Crystal	Symmetry	System	Theory	Remark	Result
orthorhombic Fe2 P1 Si1	Pmc21	spins ferromagnetic	r²SCAN	-	density of states within about 0.2 eV of the Fermi level 0.669 states/eV per atom; spin polarisation near the Fermi level -58.78 %; largest spin moment on one atom 0.976 μB
GeC3O8	C2	-	SevenNet-l3i5 (machine-learned potential)	without LO-TO splitting	highest zone-center phonon 1178 cm⁻¹
B2 HfCo	Pm-3m	-	PBE	-	longitudinal speed of sound in a polycrystal 4.291 km/s; transverse speed of sound in a polycrystal 2.219 km/s; elastic Debye temperature 295.0 K
PtCu3Al6	Pm	-	PET-MAD-S 1.6 (machine-learned potential)	-	volume 15.0 Å³ per atom
trigonal Ga1 N3 Sc2	P-3m1	-	PBEsol	-	mean electronic relative permittivity 9.809
Li3As	P63/mmc	-	rSCAN	-	calculated smallest direct gap 2.288 eV
orthorhombic ordered In0.5Ga0.5N	Pmn21	+1% biaxial strain in the (001) plane	PBE	-	volume 14.0 Å³ per atom
trigonal Mo1 N2 Zr1	P-3m1	+2% uniaxial strain along [1-100]	LDA	-	density of states within about 0.2 eV of the Fermi level 0.335 states/eV per atom; mean Fermi velocity 3.421 10⁵ m/s; energy relative to the unstrained cell 5.254 meV/atom; uniaxial stress, positive in tension 7.869 GPa
S2 W1	-	2D sheet, +0.8% biaxial strain in its plane	HSE06@PBE	-	ionization energy 5.89 eV
tetragonal Ag1 I1 O4	I-42m	+0.5% biaxial strain in the (001) plane	PBE+D3(BJ)	-	energy relative to the unstrained cell 0.094 meV/atom; mean in-plane stress, positive in tension 0.316 GPa
Li2AuBi	Fm-3m	-	RPBE	-	density of states within about 0.2 eV of the Fermi level 0.351 states/eV per atom; mean Fermi velocity 9.500 10⁵ m/s
cubic Ca2 Ga1 O6 Os1	Fm-3m	-	PBEsol	not the ground state	bulk modulus 178 GPa
rhombohedral Co4 Ga1 Ge1 Mn2	R-3m	-	PBE	-	density of states within about 0.2 eV of the Fermi level 0.402 states/eV per atom; spin polarisation near the Fermi level 88.71 %; largest spin moment on one atom 2.813 μB
W2Mo2STe7	Pm	+1% uniaxial strain along [100]	rev-vdW-DF2	-	volume 24.7 Å³ per atom
orthorhombic Ca1 S4 Zn3	Amm2	-	MACE-MPA-0 (machine-learned potential)	without LO-TO splitting	highest zone-center phonon 332 cm⁻¹
As2 Br2 Ta1 V1	-	2D sheet, -1% biaxial strain in its plane	PET-OMat-S (machine-learned potential)	-	energy relative to the unstrained cell 1.396 meV/atom; mean in-plane stress, positive in tension -0.632 N/m